| compound | symmetry | case | functional | remark | result |
|---|---|---|---|---|---|
| short-circuited TiN(111)/Hf0.5Zr0.5O2(001)/TiN(111) capacitor with a polar Pca2_1 film and Ti-terminated electrodes | - | 8 cation planes thick, ordered alloy, rock-salt TiN strained to fit the film, abrupt single-domain model, polarization counted from cubic fluorite, with Al in place of the metal of the electrode's first plane at its top interface | RPBE on r2SCAN+rVV10 geometries | not checked against measurements; electrons in the film probably pin an interface's barrier | difference between the polarities in the two interfaces' mean electron barrier (polarized up minus down) 0.03 eV |
| rhodium | Fm-3m | freestanding 1.14-nm-thick (100)-oriented thin film, 6-atomic-layer slab, ordered Cl adsorption on the top side at a coverage of 6.9 × 10¹⁴ atoms/cm², conduction along [001] at 300 K | RPBE on rescaled r2SCAN geometries | not checked against measurements; functionals differ widely on its moments | ballistic conductance per width (Fermi level shifted by -0.2 eV) 21.0 G₀/nm; ballistic conductance per width (Fermi level shifted by -0.1 eV) 19.9 G₀/nm; ballistic conductance per width (Fermi level shifted by +0.1 eV) 21.9 G₀/nm; ballistic conductance per width (Fermi level shifted by +0.2 eV) 20.9 G₀/nm |
| cubic diamond (carbon) | - | O-vacancy complex, energetically preferred configuration in each charge state | r²SCAN | - | relaxation volume (charge +1, Fermi level at the valence band top) 0.9 Å³; relaxation volume (charge +1, Fermi level at the conduction band bottom) 1.8 Å³; slope of the formation energy with tensile biaxial strain in the (001) plane (charge +1, Fermi level at the valence band top, minimum over orientations) -95 meV/%; slope of the formation energy with tensile biaxial strain in the (001) plane (charge +1, Fermi level at the valence band top, maximum over orientations) -23 meV/%; slope of the formation energy with tensile strain under uniaxial stress along [110] (charge +1, Fermi level at the valence band top, minimum over orientations) -57 meV/%; slope of the formation energy with tensile strain under uniaxial stress along [110] (charge +1, Fermi level at the valence band top, maximum over orientations) 34 meV/% |
| extra Rh atom in organosilicate glass (SiCOH) with one methyl group to three Si | - | charge state 0, averaged over the lowest-energy site in each cell | r²SCAN | this method missed its lab check; the glass is a bond-switching model | distance from Rh to its nearest atom 2.00 Å |
| molybdenum | Im-3m | interstitial O paired with Cl substituting for Mo, 108-site cell, d_pair = 4.08 Å, 1 host neighbor in common, CN(O–Mo) = 5 | r²SCAN | - | change in the relaxation volume on pairing -1.3 Å³; largest displacement of a host atom 0.47 Å; Bader charge of Cl -0.82 e; shortest Cl-Mo distance 2.36 Å; displacement of Cl off the lattice site 0.43 Å; Bader charge of O -1.26 e |
| gallium nitride | - | complex formed by a N vacancy defect and a Be-for-Ga substitution, charge 0, atom: N with 1 Be at 1.70 Å and 3 Ga at 1.95 to 1.97 Å, 1.7 Å from the defect | r²SCAN | the vacancy's electrons may be shared out unevenly | Bader charge of N (ground state) -1.80 e; change in the Bader charge of N (from the perfect crystal) -0.19 e |
| m-hafnium oxide | - | complex formed by interstitial H and a W-for-Hf substitution, overall spin moment 2 μB when the defect charge is -1, 1 μB when it is -2, metastable arrangement when it is -1 | r²SCAN | the host also self-traps holes; from an extrapolated curve; such barriers missed their lab check, and real ones can be far lower | Marcus capture barrier (hole capture at charge -2) 1.52 eV |
| (10-14) surface of MgCl2 | - | ligand transfer Cl* + Si(CH3)3(NMe2) → NMe2* + SiCl(CH3)3, which hands NMe2 to a top Mg atom (originally bonded to 5 Cl), 1.56 nm² surface cell | rev-vdW-DF2//r2SCAN+rVV10 | r2SCAN+rVV10 missed its lab check on barriers | activation barrier (from the adsorbed state) 2.16 eV; transition-state energy (relative to the separated reactants) 1.23 eV; reverse barrier (from the adsorbed products) 0.16 eV |
| monoclinic HfO2, space group P21/c, with Sc on 6.25% and V on 6.25% of cation sites | - | fully relaxed Hf28Sc2V2O64 supercell, one special quasi-random structure | HSE | not checked against measurements | theoretical band gap (counting any defect levels) 3.4 eV |
| Ge(100)-(2×1) with one OH and one H on each dimer (OH all on the same side of the row) and adsorbed SiH2I2 | - | adsorbed without dissociation, 0.78/nm² | r2SCAN+rVV10 | at best metastable, as a reacted form is lower in r2SCAN+rVV10 | deformation energy of the surface 0.28 eV; deformation energy of the adsorbate 0.75 eV; interaction energy of the deformed adsorbate and surface -1.68 eV; nonlocal dispersion term of the adsorption energy -0.39 eV; zero-point energy change on adsorption 0.03 eV; highest harmonic wavenumber of the adsorbate 2243 cm-1 |
| protolytic elimination of HF from PtF6 + N2H4 to form Pt(NH2NH)F5 in the gas phase | - | - | ωB97M-V//ωB97X-D3(BJ) | - | Eckart tunneling factor at the highest transition state (100 °C) 1; Eckart tunneling factor at the highest transition state (200 °C) 1; Eckart tunneling factor at the highest transition state (300 °C) 1; Eckart tunneling factor at the highest transition state (400 °C) 1 |
| AlN(10-10) with one F on each top Al and one H on each top N | - | recoil ejection of Al from the surface, 0.93 nm² slab at 0 K, Al launched at 23.61 eV along the outward normal from 2.45 Å below the top atom, 4 bonds to substrate N, single run | r2SCAN molecular dynamics | - | kinetic energy of the Al along the normal (at 4.21 fs) 21.50 eV; kinetic energy of the Al along the normal (at 8.71 fs) 18.45 eV; kinetic energy of the Al along the normal (at 12.7 fs) 16.41 eV; kinetic energy of the Al along the normal (at 17.81 fs) 13.72 eV; kinetic energy of the Al along the normal (at 23.41 fs) 10.98 eV; kinetic energy of the Al along the normal (at 28.55 fs) 9.00 eV |
| Zn/Si co-substituted AlN in the layered hexagonal phase, kept flat, with cation-site fractions of 16.7% and 16.7%, respectively | - | wz (0001) in-plane lattice, ε∥ = +3%, 1 SQS, Al32Zn8Si8N48 | LDA | not checked against measurements | lattice constant a 3.172 Å; lattice constant c 4.315 Å |
| bare InN(10-10) surface | - | reaction C3H8(g) → CH(CH3)2* + H* (dissociative adsorption; CH(CH3)2 goes to the In atom and H to the N atom) at two top atoms that face each other across a trough (bare In and bare N), 1.61 nm² surface cell | HSE06-D3(BJ)//r2SCAN+rVV10 | not checked against measurements | adsorption energy before reaction (negative if bound) -0.54 eV; reaction energy (from the separated reactants to the product) -1.33 eV |
| Ir(111) (clean) | - | band of the symmetric Ir-N stretch of NH2 bonded to two Ir (2 modes per cell) at the reacting site after the step N2H4 → NH2* + NH2* (N2H4 dissociates at its N-N bond), cell area 1.0 nm² | rev-vdW-DF2 | such values missed their lab check in r2SCAN+rVV10; the product may have lower forms | harmonic wavenumber (intensity-weighted mean) 531 cm-1 |
| 4H-silicon carbide | - | complex formed by an O-for-C substitution and a N-for-C substitution, h and k C sites, moment 0 μB for q = +1 and 1 μB for q = 0, metastable structure for q = +1 | HSE | one charge is never the lowest (negative U); other motions may carry the capture; from an extrapolated curve; such barriers missed their lab check, and real ones can be far lower | Marcus capture barrier (hole capture at charge 0) 1.13 eV |
| bare C54-TiSi2(001) | - | C atom (bonded to 2 Si and 3 Ti of the surface) of reacted CF (split into C (on Si and Ti) and F (on Ti)), coverage 0.64 per nm² | RPBE ΔSCF on r2SCAN+rVV10 geometries | not checked against measurements; the thin slab distorts; the surface is metastable, as it has a lower form; other products may be lower | core-level C 1s binding-energy shift (relative to C bonded to 4 H in gaseous CH4, after adding the adsorbate-free surface's work function) -4.46 eV |
| amorphous In-Ga-Zn-O (In:Ga:Zn = 1:3:2) | - | Ga atom (bonded to 4 O; 1.57 Å from the defect) at an O vacancy (charge +2; the missing O was bonded to 2 Ga; nearest metals Ga at 1.6 Å, Ga at 2.7 Å, Zn at 2.8 Å, Ga at 3.1 Å and In at 3.5 Å) | HSE06 on r2SCAN geometries | such values missed their lab check; a learned potential made the glass; includes a lasting rearrangement of the glass | quadrupole coupling C_Q of ⁷¹Ga -17.3 MHz |
| hydroxylated wurtzite ZnO(0001) surface with 5.6 OH per nm² in bridge sites | - | O atom (in C3H9O3Sn; bonded to C and Sn, and to Zn of the surface) of the adsorbed product of the step O-H* + Sn(OMe)4 → O-Sn(OMe)3* + MeOH, adsorption density 0.92 nm⁻² | r2SCAN on r2SCAN+rVV10 geometries | the slab has an unscreened polarization field; the product may have lower forms | Bader charge of O (ground state) -1.22 e; Bader charge of O (with the core hole, counting its charge) -0.73 e; adsorbate's gain of Bader electrons with the core hole (which overstates the charge transfer) 0.25 |
| bare anatase TiO2(101) | - | ordered monolayer of the carboxylic acid C12H22O2 (R-COOH → RCOO* + H*, R = undec-10-enyl, H* on a surface anion), 5.17 molecules per nm², 2 per cell | BEEF-vdW on rev-vdW-DF2 geometries | not checked against measurements | reaction energy per molecule (from the uncoated surface and the gas, negative if favourable) -1.32 eV |
| rutile tin dioxide | - | S-for-O substitution, overall spin moment 0 μB when the defect charge is +2, 1 μB when it is +1, metastable arrangement when it is +2 | HSE | one charge is never the lowest (negative U); a lower electronic state was found; from an extrapolated curve; such values missed their lab check | relaxation energy (charge +1, from the geometry of charge +2) 2.75 eV |
| titanium monosilicide | Pnma | interstitial Ar (Ar_i) diffusion, along [001], the slowest diffusion direction | PBEsol + harmonic transition-state theory on rescaled r2SCAN geometries and vibrations | not checked against measurements; the small cell strains the interstitial, raising its energy; the small cell strains the saddle, raising its energy; the barrier for three-dimensional diffusion is at rougher settings; one hop wasn't confirmed by a DFT saddle, so a barrier may be higher; most of the impurity would be trapped at vacancies, so a measured diffusivity would be lower | log10 of the diffusivity in m²/s (100 °C) -33.8; log10 of the diffusivity in m²/s (400 °C) -21.6; log10 of the diffusivity in m²/s (800 °C) -16.0; activation energy of diffusion (Arrhenius slope at 400 °C) 2.01 eV; log10 of the diffusion prefactor D0 in m²/s (400 °C) -6.6 |
| a 3-layer stack of α-In2Se3-type Ga2Se3 (fourfold side down) in AbBcA BaAcB AbBcA stacking | - | sites lettered from the bottom, anions in capitals | r2SCAN+rVV10 | not checked against measurements; rough, as the gap is nearly or fully closed | interlayer binding energy (per interface) 16.82 meV/Å²; electrostatic potential step (vacuum above minus below) -2700.6 mV; out-of-plane 2D polarization (positive upward) -23.912 pC/m |
| (101) surface of α-cristobalite SiO2 with a single-silanol density of 4.9 nm⁻² | - | etch step (*O)SnF3 + H2O(g) → *OH + SnF3(OH)(g) (H2O breaking the last Sn-O back bond; once the site has reacted with 2 HF; Sn in place of the reacting Si atom; the site also has a dative bond to *OH), 1.63 nm² surface cell | HSE06-D3(BJ)//r2SCAN+rVV10 with a ωB97M-V cluster correction | r2SCAN+rVV10 missed its lab check on barriers; a higher saddle may lie on the way; other bonds change too; the saddle may be that of another motion | activation barrier (from the adsorbed state) 0.98 eV; transition-state energy (relative to the separated reactants) 0.08 eV; reverse barrier (from an intermediate) 0.46 eV |
| interstitial H near the interface of HfO2/SiO2 on Si(110) | - | d = 3.4 Å into Si from interface 1, upper SiO2/Si(110) face, 2-fold Si coordination for q = +1, 1-fold for q = -1 | r²SCAN | one site in one model; its depth differs with its charge; the same calculation in HSE06 missed its lab check | transition level above valence band of Si (+1/-1) 0.63 eV |
| individual ruthenium adatom on a two-monolayer pseudomorphic silver film on Pt(111) | - | - | RPBE | the same calculation in r2SCAN+rVV10 missed its lab check on metal adatoms; the added element's arrangement is assumed | adsorption energy from the free atom (negative if bound) -2.000 eV |
| dissociation step [Au(C2O4)(H2O)2]⁺ = [Au(C2O4)(OH)(H2O)] + H⁺ (aqueous) | - | ligand, in any protonation state: oxalate | PBE0-D3(BJ)/SMD//B3LYP-D4 with no outer waters and a literature proton hydration energy | the same calculation in ωB97M-V/SMD missed its lab check; the method's mean absolute error on like measurements is 4.1 log units | pKa at 25 °C -7.2 |
| near-interface H interstitial at Al2SiO5 on GaN(0001) | - | a-Al2SiO5 on N-face GaN(000-1), interface 2, 3.3 Å into the a-Al2SiO5, 1 O neighbours for q = +1, 2 Al for q = -1 | HSE | one site in one model; one charge is only metastable; this method missed its lab check; includes rebonding | mass-weighted displacement ΔQ between the charge states (+1/0) 8.6 amu^½ Å |
| Ru(0001) (clean) | - | band of the Ru-C stretch of CH bonded to two C, Pt and Ru (mixed with the skeletal bend at CH bonded to two C, Pt and Ru; 2 modes per cell) at the reacting site after the step Pt(MeCp)Me3 → C9H15Pt* + H* (Pt(MeCp)Me3 dissociates at a C-H bond of the ring's methyl), cell area 1.0 nm² | rev-vdW-DF2 | such values missed their lab check in r2SCAN+rVV10; the product may have lower forms | harmonic wavenumber (intensity-weighted mean) 329 cm-1 |
| gas-phase dissociative electron attachment e⁻ + Nb(vinyl)Cl4 → Nb(vinyl)Cl3 + Cl⁻ | - | - | CCSD(T)//ωB97X-D3(BJ) | not checked against measurements; some of this molecule's thresholds have a large triples correction | thermochemical threshold energy at 0 K -0.39 eV |
| β-silicon nitride | - | complex formed by a Hf-for-Si substitution and a B-for-Si substitution, energetically preferred configuration in each charge state | DD-r2SCAN | not checked against measurements | transition level above valence band (0/-1) 1.47 eV; pressure coefficient of the transition level's height above the valence band (0/-1) 3 meV/GPa; pressure coefficient of the transition level's depth below the conduction band (0/-1) 11 meV/GPa |
| Al(C2H5)2I on the Al/Cu-terminated (101) facet of the θ phase of CuAl2 | - | - | rev-vdW-DF2 | this method missed its lab check; a bond is so stretched that an adsorbate may be little more than its pieces | adsorption energy (negative if bound) -1.67 eV; formation energy (against Al(s), CH4(g), HI(g) and H2(g)) 0.16 eV |